{"formula": "Rb3Au3Zn4", "sg": "P-3m1, no. 164", "case": "(0001) face", "xc": "LDA", "work function φ [eV]": 1.69}
{"formula": "Mg2PtH", "sg": "I4/mcm, no. 140", "case": "(1 1 0) face", "xc": "r²SCAN", "work function φ [eV]": 3.17}